{"formula": "Li47 O24 Tc1", "sg": "Pm", "xc": "HSE", "computed band gap [eV]": 2.65}
{"formula": "Mg7Zn3Ni5O15", "sg": "I4mm", "xc": "HSE", "computed band gap [eV]": 3.90}